Simulation summary

When Tb₃GaTe₂ (C2/m, monoclinic) is calculated with r²SCAN+rVV10, the density is 7.88 g/cm³, the energy above competing phases is 15 meV/atom and the states at Fermi level is 0.23 per eV per atom.

We ran r²SCAN+rVV10 on RhRu11O48 (C2) and found that its formation energy is -0.62 eV per atom.

When Zr₄In₂N (I4₁/amd, tetragonal) is calculated with r²SCAN, the shear modulus is 57 GPa and the Young's modulus is 148 GPa.

When the (0001) surface of CsNiAsO4 (R-3) is calculated with r²SCAN, the ionization energy is 3.17 eV.

We ran r²SCAN+U on K₂MoF₅ (Pnma, orthorhombic) and found that its magnetic moment is 0.00 μB per atom.

When V2O5 (P-3m1) is calculated with r²SCAN+U, the formation energy is -2.23 eV per atom. When V2O5 (orthorhombic, Pmmn) is measured, the formation enthalpy is -1551 kJ/mol (298 K).

We ran r²SCAN on the Cu₁₄ZnIn(101) surface (P4/mmm, tetragonal) and found that its surface energy is 1.36 J/m².

When Li₂PbI₄ (Cmmm, orthorhombic) is calculated with r²SCAN+rVV10, the magnetic moment is 0.00 μB per atom.

We ran r²SCAN+rVV10 on strontium polonide (Fm3̄m, cubic) and found that its calculated band gap is 1.92 eV.

When Pb4ZrTi3O12 (I4mm) is calculated with r²SCAN, the formation energy is -2.58 eV per atom.

When the (30-31) surface of La3CuSiS7 (P63) is calculated with r²SCAN+rVV10 (remark: perhaps lowered by a distortion), the surface energy is 0.91 J/m².

We ran r²SCAN on a dilute Se impurity in Hf₄GaN₂ (Cmcm, orthorhombic) and found that its heat of solution of Se on N's site is -0.05 eV, its heat of solution of Se on N's site at saturation is 2.25 eV and its change of volume by one atom of Se on N's site is 17.6 Å³.